Calculated properties

Within GGA-PBEsol, tetragonal HfTa2N [P4/nmm] (at 4 GPa) is found to have an electronic DOS in a window of about ±0.2 eV centered on the Fermi energy of 0.634 states/eV per atom.
Within SevenNet-l3i5 (machine-learned potential), rhombohedral indium (In) [R-3m] is found to have a total energy with respect to the I4/mmm structure of 3.65 meV per atom.
Within LDA, Cu5SnSi [P4/mmm] is found to have a volume of 13.3 Å^3/atom.
tetragonal CsCl2 [I4/mmm] (-1.5% uniaxial strain along [100]) was studied in GGA-PBEsol, where its volume equals 37.4 Å^3/atom.
Within HSE, monoclinic ordered AlP0.25As0.75 [Pm] is found to have a calculated smallest direct gap of 2.414 eV.
ScAlN2 [P4/nmm] (at 4.5 GPa) was studied in GGA-PBEsol, where its volume equals 9.7 Å^3/atom.
Within r²SCAN, tetragonal BaSc2AgZn [I4mm] is found to have an electronic DOS in a window of about ±0.2 eV centered on the Fermi energy of 1.107 states/eV per atom.
monoclinic SrN3Cl [P21/m] was studied in GGA-PBEsol, where its effective mass of electrons equals 1.12 mₑ.
Within r²SCAN, Fe8Ga2AlZn [P-1] is found to have a formation enthalpy of -0.13 eV per atom.
InGa2Al3P6 [P-4m2] (at 1.5 GPa) was studied in EV93, where its calculated E_gap equals 2.00 eV.
Within r²SCAN, rhombohedral CaRhZn2 [R3m] (on the lattice of CaAgZn2) is found to have a ρ_ab (phonon-limited, 300 K) of 18.39 μΩ-cm, a ρ_ph(300 K) along c of 58.08 μΩ-cm, an electron-phonon interaction constant lambda of 0.486 and an average distance an electron travels between collisions at 300 K of 6.432 nm.
VTe2 [P-3m1] was studied in LDA (VWN), where its net magnetic moment μ equals 0.35 μ_B/atom.
orthorhombic arsenic trifluoride (AsF3) [Pna21] (at 4.5 GPa) was studied in HSE06+D3(BJ) (remark: without LO-TO splitting), where its ω_max(Γ) equals 724 cm^-1.
Within r²SCAN, orthorhombic Y4AsBiSb2 [Cmmm] (-1.2% biaxial strain in the (001) plane) is found to have a volume of 28.5 Å^3/atom.
Within HSE, LiCaZnF6 [P312] (on the lattice of LiSrZnF6) (remark: doubtful: a missing or small moment may come from starting with too little spin, or none) is found to have an electronic DOS in a window of about ±0.2 eV centered on the Fermi energy of 0.964 states/eV per atom.
Within r²SCAN, Ruddlesden-Popper barium orthostannate [I4/mmm] is found to have a highest phonon frequency at q = 0 for the cell used in the calculation of 712.8 cm^-1.